Task: estimate the PBEsol result for a neutral U vacancy in UGeTe [I4/mmm] (30-atom cell).
Answer: average outward displacement of the defect's nearest neighbors -0.090 Å and largest atomic shift in the host crystal 0.171 Å

Q: What does r²SCAN give for $\mathrm{S_{C}}^{0}$ (next to 3 Hf and 3 Zr) in C$_2$Hf$_3$S$_2$Zr [P3m1] (32-atom cell)?
A: The average outward displacement of the defect's nearest neighbors is 0.154 Å and the largest atomic shift in the host crystal is 0.164 Å.

Task: estimate the r²SCAN result for a neutral Mo vacancy in NbW4Mo [P3m1] (36-atom cell).
Answer: average outward displacement of the defect's nearest neighbors -0.020 Å and largest atomic shift in the host crystal 0.034 Å

Task: estimate the r²SCAN result for a neutral Au-on-Ga antisite in Au6Cu2Ga [C2/m] (36-atom cell).
Answer: average outward displacement of the defect's nearest neighbors 0.033 Å and largest atomic shift in the host crystal 0.166 Å

Task: estimate the r²SCAN result for a neutral Pt vacancy (6-fold site) in SrCaPt8B2 [P-31m] (36-atom cell).
Answer: average outward displacement of the defect's nearest neighbors -0.006 Å and largest atomic shift in the host crystal 0.119 Å

Task: estimate the PBEsol result for a neutral Cr vacancy in CrNi7 [P4/mmm] (32-atom cell) (remark: doubtful).
Answer: average outward displacement of the defect's nearest neighbors -0.014 Å and largest atomic shift in the host crystal 0.019 Å

Task: estimate the r²SCAN result for $\mathrm{V_{Ni}}^{0}$ (next to 4 Ga and 8 Ni) in Cu$_2$GaNi$_5$ [I4/mmm] (32-atom cell).
Answer: average outward displacement of the defect's nearest neighbors -0.028 Å and largest atomic shift in the host crystal 0.045 Å

Task: estimate the r²SCAN result for $\mathrm{V_{N}}^{0}$ (site 2 of 6) in AlGa$_7$N$_6$P$_2$ [Cm] (32-atom cell).
Answer: average outward displacement of the defect's nearest neighbors -0.026 Å and largest atomic shift in the host crystal 0.164 Å